NiAuO2 [R-3m]; r2SCAN+U; interband imaginary permittivity ε″ at 3 eV 5.0; interband imaginary permittivity ε″ at 5 eV 8.3
Mg$_{2}$Rh$_{3}$Al [Cmmm, orthorhombic]; r2SCAN meta-GGA; real permittivity ε′ at 633 nm -3.7; dielectric loss factor ε″ at 633 nm wavelength 14
KPrGeSe4 [P21]; HSE06 hybrid DFT (remark: 4f levels left out); calculated minimum vertical gap between the valence and conduction bands 2.57 eV
NiPtZnAl [F$\bar{4}$3m, cubic]; r2SCAN meta-GGA; CIE 1976 lightness 73; CIE 1976 a* coordinate 9; b* -3; CIELAB chroma C* 10
Cu2MgMn4(PO4)6 [P1]; r2SCAN+U shifted to the HSE06 gap; absorption threshold for vertical transitions at α = 1 μm⁻¹ 2.98 eV; calculated optical absorption onset relative to E$_{g}$ 0.09 eV; absorption threshold for vertical transitions at α = 10 μm⁻¹ 3.49 eV; α$_{dir}$(589 nm) 0.00 per μm; η$_{max}$ of an ideal 0.5 μm thick solar cell (direct transitions only) 4.7 %
Mn$_{2}$Sc$_{2}$O$_{7}$ [Fd$\bar{3}$m, cubic]; r2SCAN+U; modulus of rigidity 132 GPa; Young's modulus 332 GPa; Poisson's ratio (μ) 0.25; density ρ 4.70 g/cm³; bulk modulus B 225 GPa; universal anisotropy index (5G_V/G$_{R}$ + K$_{V}$/K$_{R}$ − 6) 0.05
La$_{2}$Ge [P$\bar{6}$2m, hexagonal]; r2SCAN meta-GGA; mean Bader atomic volume of lanthanum 28.4 Å^3; mean Bader atomic volume of germanium 35.6 Å^3
CoVS2 [Pnma]; HSE06 hybrid DFT; calculated VBM–CBM gap 0.00 eV